Computed values

At the AMSET in r2SCAN with spin-orbit coupling level, TlErTe2 [R-3m] (temperature: 600, carriers: holes, doping: 19) shows a Seebeck coefficient calculated with AMSET at 600 K and a hole concentration of 10¹⁹ cm⁻³ of 193 μV/K.